Ti3CoBe2Al3 (P-62m); r2SCAN; formation enthalpy: -0.41 eV per atom